Computed values

| crystal | case | method | remark | isotropic HFCC of ²⁹Si [MHz] | axial component b of the ²⁹Si hyperfine tensor (A∥ = a + 2b) [MHz] |
|---|---|---|---|---|---|
| diamond cubic silicon | carbon–platinum defect pair (C<sub>Si</sub>–Pt<sub>Si</sub>), charge -1, spin 1/2, about Cs symmetry, nucleus: Si with 1 Pt at 2.34 Å and 3 Si at 2.36 to 2.41 Å, 2.34 Å from the atom with the most spin, mean of 2 alike | PBEsol on HSE06 geometries | rough, as it's sensitive to the k-mesh; the isotropic part lacks core polarization | -8.68 | -2.85 |